Calculated properties

When LaRhAuAl2 (space group No. 129) is calculated with r²SCAN, the L* is 78, the a* is 0.00, the yellowness (b*) is 1 and the CIELAB chroma is 1.